DFT results

tetragonal FePtSnO6 (space group P42nm) by r2SCAN+U -> largest spin moment within a sphere 3.99 μB, best other order less best altermagnet -14 meV per magnetic atom
monoclinic Ag5Al (space group Cm) by DFT (r2SCAN) -> electrons per atom (filled shells, Ag 4d) 9.8, band centre from the Fermi level (filled shells, Ag 4d) -5.03 eV, electrons per atom (filled shells, Al 3p) 2.6, band centre from the Fermi level (filled shells, Al 3p) -3.61 eV
monoclinic Yb2Zr4O11 (space group Cm) by DFT (r2SCAN) -> sizes of spin moments (with spin-orbit coupling, Yb) 0.83 μB
hexagonal Zr3Nb2Ir3 (space group P63/mcm) by DFT (r2SCAN) -> reflectance (450 nm) 54 %, reflectance (550 nm) 56 %, reflectance (633 nm) 55 %, reflectance (650 nm) 56 %
monoclinic Ba8RhPtAu2 (space group P2/m) by DFT (r2SCAN) -> electrons per atom (filled shells, Au 5d) 9.9, band centre from the Fermi level (filled shells, Au 5d) -4.84 eV
BaCO3 (space group C2/m) by DFT (r2SCAN) -> nearest neighbours (C–O) 1.28 Å, nearest neighbours (Ba–O) 2.64 Å
monoclinic Ti2NiSi2 (space group C2/m) by DFT (r2SCAN) -> states at the Fermi level 0.67 per eV per atom
trigonal RbTlB2Cl8 (space group P-3) by DFT (r2SCAN) -> r2SCAN gap without the coupling 5.55 eV
monoclinic Sn6TeSe2S3 (space group C2/m) by hybrid DFT (HSE06) -> computed band gap 0.00 eV
rhombohedral SrAgAuIn (space group R3m) by DFT (r2SCAN) -> states at Fermi level with spin-orbit coupling 0.44 per eV per atom
12H-Na2Ba6Mn2Ru2O17 by r2SCAN+U -> energy of formation -2.34 eV per atom
orthorhombic Na8Bi2Te (space group Immm) by hybrid DFT (HSE06) -> computed least direct gap 0.48 eV, computed band gap with spin-orbit coupling 0.00 eV